hybrid DFT (HSE06) run on Hg6SeSTe4 (Cm) finished: formation energy = -0.25 eV per atom
DFT (LDA) run on SnCu4Y2Ge3 (C222) finished: density of states within about 0.4 eV of the Fermi level = 0.324 states/eV per atom
MACE-MPA-0 (machine-learned potential) run on Ag3GeS4 (Pmn21), neutral S vacancy (site 2 of 3), 32-atom cell, from the pure elements finished: formation energy = 0.30 eV
DFT (PBEsol) run on Al8Au (001) (I4/mmm), slab thickness = 4.0 Å finished: density of states within about 0.2 eV of the Fermi level = 0.491 states/eV per atom
DFT (r2SCAN) run on Cu4Pd4Mn, thin (110)-oriented layer, around 11 Å in thickness, indices relative to the ordered structure's axes finished: work function = 4.80 eV
DFT (PBEsol) run on GaPd2Mg (Fm-3m), neutral palladium antisite on the magnesium site (Pd_Mg), 32-atom supercell finished: density of states within about 0.4 eV of the Fermi level = 0.402 states/eV per atom
SG4 run on Cu2Sb3 (R-3c) (remark: doubtful: it includes the strain energy of another functional's geometry) finished: formation energy = 0.04 eV per atom
EV93 run on ZnGaAlSe3Te (P1), Sb substituting for Te, 1 in 5 finished: net spin moment of the cell = 0.994 μB, largest spin moment on one atom = 0.318 μB
PBEsol+SOC run on Sc2RuCo (Fm-3m), (110) surface, 4.4 Å film (remark: doubtful: it includes the strain energy of another functional's geometry) finished: surface energy = 1.91 J/m²
EAM (force field) run on Pt3Fe2Mo (P4/mmm) (remark: without LO-TO splitting) finished: highest zone-center phonon frequency = 225 cm⁻¹
MS-PBEl run on Ni2GaSi (P4/mmm) finished: density of states within about 0.2 eV of the Fermi level = 0.239 states/eV per atom, mean Fermi velocity = 7.996 10⁵ m/s
v2-sregTM run on BiMoTi4 (110) (C2/m), slab thickness = 12.9 Å finished: density of states within about 0.2 eV of the Fermi level = 0.882 states/eV per atom
r²SCAN+D3(BJ)-ATM run on ReMoS4 (Pm), 2D sheet, 1-layer-thick film finished: hole mass (harmonic mean over directions) = 1.023 m_e
DFT (r2SCAN) run on La5NS4 (I4/mmm) finished: volume = 24.3 Å³ per atom
DFT (r2SCAN) run on pyrochlore Sn2La2O7, substitutional potassium on the lanthanum site (K_La), sublattice concentration 1/8 finished: net spin moment of the cell = 1.997 μB, largest spin moment on one atom = 0.240 μB
DFT (PBEsol) run on H4CoO2Br2 (C2/m), S substituting for Br, 1 in 6 finished: lattice constant a = 8.770 Å, lattice constant b = 8.249 Å, lattice constant c = 3.609 Å, mean distance from the doped site to its 2 nearest neighbours = 2.103 Å, change in volume per atom = -5.652 %
hybrid DFT (HSE06) run on Ni5Si (010) (Pmmn), slab thickness = 10.9 Å finished: computed band gap = 0.00 eV
r²SCAN+D3(BJ) run on orthorhombic WP finished: density of states within about 0.4 eV of the Fermi level = 0.413 states/eV per atom
DFT (r2SCAN) run on In4GaP2Sb3 (Cm) finished: computed band gap = 0.00 eV
DFT (r2SCAN) run on Cs2GeCl4Br2 (101) (I4/mmm), slab thickness = 11.9 Å finished: electron affinity = 4.33 eV
MACE-MPA-0 (machine-learned potential) run on Ni4PdCo2 (11-20) (R-3m), slab thickness = 6.3 Å finished: surface energy = 2.28 J/m²
SevenNet-l3i5 (machine-learned potential) run on Ir2Pd2Co3NiSi4 (Fmm2) finished: bulk modulus = 236 GPa
MS2 run on ordered GeSe0.5Te0.5 (Pmc21) (remark: doubtful: it includes the strain energy of another functional's geometry) finished: formation energy = -0.09 eV per atom
DFT (PBEsol) run on Sr2AsCl (R-3m) finished: volume = 30.1 Å³ per atom